Computed values

CuCdZnF6 (#15) | r2SCAN+U | average Bader volume of Cu 8.7 Å3 | average Bader volume of Cd 14.5 Å3 | average Bader volume of Zn 8.5 Å3 | average Bader volume of F 13.6 Å3
LaMg4Pt (#51) | r2SCAN | average Bader volume of La 29.4 Å3 | average Bader volume of Mg 14.8 Å3 | average Bader volume of Pt 53.2 Å3
Hf3Pd3Al2 (#193) | r2SCAN | average Bader volume of Hf 15.8 Å3 | average Bader volume of Pd 24.1 Å3 | average Bader volume of Al 9.8 Å3
Mg5AgAu2In2 (P4/mbm) | r2SCAN | average Bader volume of Mg 7.2 Å3 | average Bader volume of Ag 38.8 Å3 | average Bader volume of Au 35.1 Å3 | average Bader volume of In 32.0 Å3
CaAu2 (P63/mmc) | r2SCAN | average Bader volume of Ca 13.7 Å3 | average Bader volume of Au 27.0 Å3
K4IO6 (#167) | r2SCAN | average Bader volume of K 20.2 Å3 | average Bader volume of I 8.3 Å3 | average Bader volume of O 17.1 Å3
Sc6MnBi2 (P-62m) | r2SCAN | average Bader volume of Sc 14.9 Å3 | average Bader volume of Mn 39.6 Å3 | average Bader volume of Bi 42.6 Å3
SrSnSb (P4/nmm) | r2SCAN+rVV10 | average Bader volume of Sr 20.6 Å3 | average Bader volume of Sn 35.0 Å3 | average Bader volume of Sb 46.8 Å3
Mg6InBi (#123) | r2SCAN | average Bader volume of Mg 11.8 Å3 | average Bader volume of In 59.4 Å3 | average Bader volume of Bi 53.7 Å3
AmMoO4Br (#2) | r2SCAN | average Bader volume of Am 18.0 Å3 | average Bader volume of Mo 10.9 Å3 | average Bader volume of O 16.2 Å3 | average Bader volume of Br 36.2 Å3
K3SiH7 (#12) | r2SCAN | average Bader volume of K 22.1 Å3 | average Bader volume of Si 4.8 Å3 | average Bader volume of H 12.9 Å3
BeHI (Cmc21) | r2SCAN+rVV10 | average Bader volume of Be 2.3 Å3 | average Bader volume of H 10.9 Å3 | average Bader volume of I 46.6 Å3
BaCaAu4Bi2 (#166) | r2SCAN+rVV10 | average Bader volume of Ba 25.3 Å3 | average Bader volume of Ca 12.5 Å3 | average Bader volume of Au 27.0 Å3 | average Bader volume of Bi 27.0 Å3
Ba2AsTe4 (#11) | r2SCAN+rVV10 | average Bader volume of Ba 28.7 Å3 | average Bader volume of As 24.2 Å3 | average Bader volume of Te 42.7 Å3
CsSnS3 (#2) | r2SCAN+rVV10 | average Bader volume of Cs 38.2 Å3 | average Bader volume of Sn 16.7 Å3 | average Bader volume of S 32.0 Å3
half-Heusler ZrCoSb | r2SCAN | average Bader volume of Zr 14.6 Å3 | average Bader volume of Co 15.7 Å3 | average Bader volume of Sb 25.5 Å3
Cu2Ge3Te4 (#12) | r2SCAN+rVV10 | average Bader volume of Cu 14.9 Å3 | average Bader volume of Ge 20.8 Å3 | average Bader volume of Te 31.2 Å3
Fr6I5Br (C2/m) | r2SCAN+rVV10 | average Bader volume of Fr 47.6 Å3 | average Bader volume of I 63.5 Å3 | average Bader volume of Br 50.5 Å3
LaHICl (P63mc) | r2SCAN+rVV10 | average Bader volume of La 20.4 Å3 | average Bader volume of H 8.8 Å3 | average Bader volume of I 43.6 Å3 | average Bader volume of Cl 31.5 Å3
C5H3N3OS (#15) | r2SCAN+rVV10 | average Bader volume of C 10.2 Å3 | average Bader volume of H 5.8 Å3 | average Bader volume of O 18.4 Å3 | average Bader volume of N 13.8 Å3 | average Bader volume of S 24.3 Å3
PuHfCl6 (#12) | r2SCAN+rVV10 | average Bader volume of Pu 22.4 Å3 | average Bader volume of Hf 12.1 Å3 | average Bader volume of Cl 30.7 Å3
CaGe2O5 (#2) | r2SCAN | average Bader volume of Ca 11.6 Å3 | average Bader volume of Ge 6.8 Å3 | average Bader volume of O 13.1 Å3
La3Ge5 (#43) | r2SCAN | average Bader volume of La 23.6 Å3 | average Bader volume of Ge 26.0 Å3
Ra2ScTaO6 (Fm-3m) | r2SCAN | average Bader volume of Ra 23.9 Å3 | average Bader volume of Sc 8.5 Å3 | average Bader volume of Ta 9.0 Å3 | average Bader volume of O 13.2 Å3
La2Co15Cu2 (#166) | r2SCAN | average Bader volume of La 19.4 Å3 | average Bader volume of Co 12.8 Å3 | average Bader volume of Cu 11.8 Å3
C8H16O4 (#79) | r2SCAN+rVV10 | average Bader volume of C 7.5 Å3 | average Bader volume of H 6.3 Å3 | average Bader volume of O 12.8 Å3
ScTi3Sn2C2 (#156) | r2SCAN | average Bader volume of Sc 10.7 Å3 | average Bader volume of Ti 10.0 Å3 | average Bader volume of Sn 27.4 Å3 | average Bader volume of C 14.7 Å3
ZrAgB (#164) | r2SCAN | average Bader volume of Zr 14.4 Å3 | average Bader volume of Ag 21.3 Å3 | average Bader volume of B 9.6 Å3
Sr2GeSi2 (C2/m) | r2SCAN | average Bader volume of Sr 20.5 Å3 | average Bader volume of Ge 28.7 Å3 | average Bader volume of Si 29.9 Å3
SrRhPdAs2 (#119) | r2SCAN | average Bader volume of Sr 18.2 Å3 | average Bader volume of Rh 19.6 Å3 | average Bader volume of Pd 18.9 Å3 | average Bader volume of As 21.0 Å3
BiSn4Se5 (I4) | r2SCAN+rVV10 | average Bader volume of Bi 26.6 Å3 | average Bader volume of Sn 24.4 Å3 | average Bader volume of Se 30.0 Å3
Y2ScAgC (#123) | r2SCAN | average Bader volume of Y 17.2 Å3 | average Bader volume of Sc 13.4 Å3 | average Bader volume of Ag 41.3 Å3 | average Bader volume of C 19.4 Å3